Be$_{Si}$–Ti$_{Si}$ in 4H-SiC (4H polytype, charge 0, spin 1, on the hexagonal site of Si and the quasi-cubic site of Si, about Cs symmetry, nucleus: C with 1 Be at 1.79 Å and 3 Si at 1.87 to 1.88 Å, 3.16 Å from the atom with the most spin) was studied in DD-PBE0 on HSE06 geometries, where its ¹³C Fermi contact term a equals 5.13 MHz, its dipolar ¹³C hyperfine coupling constant T (A∥ = a$_{iso}$ + 2T) equals 3.13 MHz and its local spin population from Voronoi analysis equals 0.076 electrons. Within DD-PBE0 on HSE06 geometries, W on C's site in C [Fd-3m] (charge 0, spin 1, about Td symmetry, nucleus: C with 4 C at 1.53 to 1.55 Å, 4.38 Å from the atom with the most spin, mean of 12 alike) is found to have a ¹³C Fermi contact term a of 1.03 MHz, a dipolar ¹³C hyperfine coupling constant T (A∥ = a$_{iso}$ + 2T) of 0.22 MHz and a local spin population from Voronoi analysis of 0.001 electrons.